DFT results

a-In-Zn-O (cation ratio In:Zn = 1:5), Zn atom (neighbours O at 1.94, 1.98 and 2.02 Å; H at 1.68 Å; nearest metal Zn at 2.97 Å; 1.68 Å from the defect) at interstitial H (charge 0; as H on metal; nearest metals Zn at 1.7 Å, Zn at 1.7 Å, In at 2.8 Å, Zn at 3.0 Å and In at 3.0 Å)
functional: r2SCAN meta-GGA
remark: a learned potential made the glass; the structure isn't a minimum in HSE06; the isotropic part lacks core polarization; this form is never the stable one in HSE06
⁶⁷Zn isotropic hf coupling: -6.9 MHz
principal ⁶⁷Zn HFCC (smallest in magnitude): 1.2 MHz
zinc-67 principal hyperfine parameter A of intermediate magnitude: -10.1 MHz
largest-magnitude principal component of the zinc-67 hyperfine interaction: -11.9 MHz

a-Ga-Zn-O (cation ratio Ga:Zn = 1:5), Zn atom (neighbours O at 1.91, 1.94, 1.97 and 2.02 Å; nearest metal Zn at 2.97 Å; 3.43 Å from the defect) at an O vacancy (charge +1; the missing O was bonded to 2 Ga and 1 Zn; nearest metals Ga at 1.6 Å, Zn at 1.8 Å, Ga at 2.1 Å, Zn at 3.4 Å and Zn at 3.4 Å)
functional: HSE06 on r²SCAN geometries
remark: not checked against measurements; a learned potential made the glass; the isotropic part lacks core polarization; this form is never the stable one in HSE06
⁶⁷Zn isotropic hf coupling: -8.6 MHz
principal ⁶⁷Zn HFCC (smallest in magnitude): -8.4 MHz
zinc-67 principal hyperfine parameter A of intermediate magnitude: -8.5 MHz
largest-magnitude principal component of the zinc-67 hyperfine interaction: -8.9 MHz

low-density a-InGaZnO₄ (ρ = 5.24 g/cm³), Zn atom (neighbours O at 1.84, 1.90 and 1.97 Å; nearest metal Ga at 3.14 Å; 2.07 Å from the defect) at an O vacancy (charge +1; the missing O was bonded to 2 Ga and 1 Zn; nearest metals Ga at 1.8 Å, Zn at 2.1 Å, Ga at 2.7 Å, Zn at 3.1 Å and Zn at 3.6 Å)
functional: HSE06 on r²SCAN geometries
remark: not checked against measurements; a learned potential made the glass; the isotropic part lacks core polarization; this form is never the stable one in HSE06
⁶⁷Zn isotropic hf coupling: 11.4 MHz
principal ⁶⁷Zn HFCC (smallest in magnitude): 7.0 MHz
zinc-67 principal hyperfine parameter A of intermediate magnitude: 8.2 MHz
largest-magnitude principal component of the zinc-67 hyperfine interaction: 19.0 MHz

a-Ga-Zn-O (cation ratio Ga:Zn = 1:2), Zn atom (neighbours O at 1.88, 1.96 and 1.98 Å; nearest metal Zn at 2.74 Å; 2.07 Å from the defect) at an O vacancy (charge +1; the missing O was bonded to 1 Ga and 2 Zn; nearest metals Ga at 1.8 Å, Zn at 2.1 Å, Zn at 2.3 Å, Zn at 3.2 Å and Ga at 3.4 Å)
functional: HSE06 on r²SCAN geometries
remark: not checked against measurements; a learned potential made the glass; it may ionize in a larger cell; the isotropic part lacks core polarization; this form is never the stable one in HSE06
⁶⁷Zn isotropic hf coupling: 96.0 MHz
principal ⁶⁷Zn HFCC (smallest in magnitude): 91.0 MHz
zinc-67 principal hyperfine parameter A of intermediate magnitude: 92.0 MHz
largest-magnitude principal component of the zinc-67 hyperfine interaction: 106 MHz